Crystal & System & Functional & Remark & Energy relative to the monoclinic film [meV per formula unit] \\
\hline
silicon-doped tetragonal-phase HfO$_{2}$ (P42/nmc), doping level 6.25% of cation sites & lattice-matched to the polar phase's (111) plane under +3% biaxial strain, own minimum-energy orientation, cation disorder from a single Hf$_{30}$Si$_{2}$O$_{64}$ SQS & r2SCAN meta-GGA & the same calculation in r2SCAN+rVV10 missed its lab check; the tetragonal cell is distorted, and is tetragonal only on average & -10.1 \\